{"compound": "CCCHCC adsorbed on the Al/Co-terminated (110) surface of CoAl precovered with Al at 14.3 nm⁻²", "system": "periodic surface cell of 0.91 square nanometres", "method": "r2SCAN+rVV10//rev-vdW-DF2", "remark": "the same calculation in rev-vdW-DF2 missed its lab check on clean surfaces; the surface itself rearranges; the slab's lower magnetic state isn't used", "formation energy relative to CH4(g) and H2(g) [eV]": 8.98, "shift in adsorption energy vs. the clean surface (positive if weaker) [eV]": 1.50}
{"compound": "CH3CH2CHC* on Rh(100)", "method": "rev-vdW-DF2", "remark": "this method missed its lab check", "formation energy relative to CH4(g) and H2(g) [eV]": 2.34}
{"compound": "CH3CH2CH2 adspecies on the Al termination of NiAl(100)", "method": "r2SCAN+rVV10//rev-vdW-DF2", "remark": "the same calculation in rev-vdW-DF2 missed its lab check", "formation energy relative to CH4(g) and H2(g) [eV]": 1.14}
{"compound": "O2_i molecule in a-In-Ga-Zn-O at an In:Ga:Zn atomic ratio of 1:4:1", "system": "void-adjacent site average, EF = E_CBM, vs. O2(g)", "method": "DD-PBE0", "remark": "a learned potential made the glass; not checked against measurements, and a related check on crystals missed; without dispersion", "formation energy at charge 0 [eV]": 1.21, "formation energy at charge -1 [eV]": -0.11, "formation energy at charge -2 [eV]": -1.28}